Computed values

near-interfacial dangling bond on a C atom that replaces a top-layer Si and bonds to three other C atoms in SiO₂-covered polar-face 4H-SiC (model 4), 0.9 Å into the 4H-SiC from interface 1, the Si face, (0001), of 4H-SiC against SiO2, total charge +1, reaction: C-H + H in a bond of the channel → bare C + H2 by HISS + transition-state theory with a kT/h prefactor (remark: one path at one site in one model; the bonds that change differ from those named; the reactants have a lower arrangement; the same calculation in HSE06 missed its lab check) → log10 k_f (k_f in s⁻¹, ZPE-corrected) at 125 °C -9.0, log10 k_f (k_f in s⁻¹, ZPE-corrected) at 400 °C 0.2
CH₃NC(CH₃)NCH on the Al/Co-terminated (110) surface of CoAl by r2SCAN+rVV10//rev-vdW-DF2 (remark: the same calculation in rev-vdW-DF2 missed its lab check; the slab's lower magnetic state isn't used) → ΔE_f (vs. CH₄(g), NH₃(g), H₂(g)) 3.96 eV
anatase TiO2 (I41/amd), Mg on Ti's site, charge -1, spin 1/2, about C2v symmetry, nucleus: O with 2 Ti at 2.07 Å and 1 Mg at 2.18 Å, with the most spin by r2SCAN on HSE06 geometries (remark: this charge is never the stable one; in a test radical the isotropic part was over 25% off the all-electron value) → isotropic ¹⁷O hyperfine constant A_iso -98.4 MHz, anisotropic ¹⁷O hyperfine coupling constant b (A∥ = a + 2b) -124 MHz
Sr-doped antipolar orthorhombic Pbca HfO₂ with 3.12% Sr on the cation sites and 1.56% charge-compensating O vacancies on the O sites, ε_xx = ε_yy = -3% referred to the polar phase's (001) plane, this phase's own lowest-energy orientation, one SQS realization, Hf₃₁SrO₆₃ by HSE06 on r2SCAN+rVV10 geometries (remark: not checked against measurements) → highest occupied state relative to that of the polar Pca2_1 film (anion alignment) -0.15 eV, ΔE_CBM vs polar Pca21 film (anion alignment) 0.33 eV
Si₂₂C₂₂O₃₃H₆₆ model of organosilicate glass (SiCOH) with a methyl-to-silicon ratio of 1, reaction Si-O + HF → Si-F + H-O of one molecule with one Si-O bond, at one Si–O–Si linkage of 137°, 1.64 Å breaking bond selected for a low-energy saddle point, target Si bonded to 2 O and 2 C, leaving O to 2 Si by PBE0-D3(BJ) on r2SCAN+rVV10 geometries (remark: the glass is a bond-switching model) → calculated HOMO–LUMO gap at Γ of the initial molecule-free cell 7.65 eV, calculated Γ-point band gap of the supercell in the pre-reaction complex 7.92 eV, calculated product-state energy gap of the cell at the Gamma point 7.92 eV
wurtzite Al₀.₇₅Sc₀.₂₅N containing 4.17 at.% indium relative to total cations, single-domain, fully relaxed Al₃₄Sc₁₂In₂N₄₈ supercell, one special quasi-random structure by DFT (PBEsol) (remark: the same calculation in r2SCAN+rVV10 missed its lab check) → piezoelectric coefficient d33 16.3 pm/V, piezoelectric coefficient d31 -6.2 pm/V, piezoelectric coefficient d15 -3.2 pm/V, d33,f (clamped film, along c) 9.56 pm/V
bare W(110) surface, reaction Hf(MeCp)2Me(OMe) → C14H19HfO* + H* (by C-H scission; Hf(MeCp)2Me(OMe) = methoxo(methyl)bis(methylcyclopentadienyl)hafnium) at a full inhibitor layer of ethanol (bound by EtOH → C2H5O* + ½ H2; 6.7 per nm²), less one molecule per cell,, 1.48 nm² supercell, gas pressure 10 Pa by transition-state theory on r2SCAN+rVV10 (remark: not checked against measurements; a product has no bond to the surface, and might desorb; the reference layer relaxed to a lower form; with estimated vibrations) → log10 k_r (reverse reaction, k_r in s⁻¹) at 250 °C 3.1
reaction Ni(CH2CHCH2)Cp(g) + 1/3 Si3H8(g) → NiSi(s) + 8/5 CpH(g) + 23/15 H2(g) by rev-vdW-DF2 (remark: this method missed its lab check, putting depositions too far uphill) → reaction energy (electronic) -1.47 eV, Gibbs free energy change at 200 °C for gaseous reactants and products each at 1 bar -2.53 eV, Gibbs free energy change at 300 °C for gaseous reactants and products each at 1 bar -2.73 eV, Gibbs free energy change at 400 °C for gaseous reactants and products each at 1 bar -2.92 eV
F-terminated β-Ga₂O₃(010) (11.6 F/nm²), reaction Ga* + F* + Hacac(g) → Ga(acac)* + HF(g) at a top Ga atom (originally bonded to 3 F and 2 O), surface area of 1.37 nm² per cell by HSE06-D3(BJ)//r2SCAN+rVV10 (remark: not checked against measurements; the surface is metastable, as it has a lower form) → ligand uptake energy (negative = exothermic) -1.08 eV
SiO₂ in the amorphous state, one H2 molecule, site of lowest insertion energy in one supercell, nearest atom of the unperturbed glass 3.04 Å from its center, tightest contact H–O 2.75 Å by r2SCAN+rVV10 (remark: not checked against measurements; a learned potential made the glass) → E_sol (vs. free gas, < 0 if bound) -0.14 eV, vibrational zero-point contribution to the solution energy E_sol 0.06 eV
TaC (Fm3̄m, cubic), boron trapped by the tantalum vacancy, B in 3-fold C coordination by DFT (r2SCAN) → QTAIM atomic charge q(B) 1.70 e, boron atomic volume V from Bader partitioning 3.6 Å^3
interstitial nitrogen at the (210)[001] Σ5 symmetric tilt grain boundary of L1₂ Al₃Sc, one segregated atom for every 1.12 nm² of boundary by DFT (r2SCAN) (remark: not checked against measurements) → Rice-Wang ΔW_sep per solute, most favorable free-surface site on either side of the fracture (< 0 embrittling) -0.65 eV, change in ideal work of separation per area, solute in its most stable free-surface site on either side -0.09 J m⁻², free-surface segregation energy ΔE_seg^FS in Al₃Sc, relative to the solute on an interstitial bulk site, for the most stable site on either fracture surface (negative = segregation favored) -1.40 eV
gas-phase addition Mo((CH3)3CN)2(N(CH3)2)2 + H2 → MoH((CH3)3CNH)((CH3)3CN)(N(CH3)2)2 by ωB97X-D3(BJ) → net charge on the Mo atom in reactant 1 by Hirshfeld partitioning 0.76 e, d(H–H) of the reacting bond in the second reactant 0.76 Å, MBO(H–H) for the reacting bond in the second reactant 1.00
wurtzite ZnO (P63mc), interstitial Cl, with the pure elements as reservoirs by rev-vdW-DF2 with HSE06 band edges (remark: a lower state may be missing; not checked against measurements) → E_form (E_F at midgap) 2.83 eV, thermodynamically stable charge state at E_F = E_VBM + E_g/2 1 e
pristine Pt(111), Cl atom (bonded to 3 Pt of the surface; one of 2 alike) of the adsorbed product of the step MoO2Cl* → MoO2* + Cl* (earlier: MoO2Cl2 dissociates at its bond to Cl), surface concentration Γ = 0.94 nm⁻² by RPBE ΔSCF on r2SCAN+rVV10 geometries (remark: its lab check passed, but had no case like this; the program warned about the relaxation's electronic state; the product may have lower forms) → Fermi-referenced Cl 2p3/2 XPS binding energy calibrated to a single measured peak 198.43 eV
the gas-phase dissociative ionization e⁻ + AlH2F → AlH2⁺ + F + 2 e⁻ by B2GP-PLYP-D3(BJ)//ωB97X-D3(BJ) (remark: not checked against measurements) → thermodynamic energy threshold E_thr at 0 K 13.83 eV